Calculations on the (100) facet of InAuPd3 [Cmcm] (6.9 Å film) with PBEsol yield a density of states within about 0.2 eV of the Fermi level of 0.579 states/eV per atom.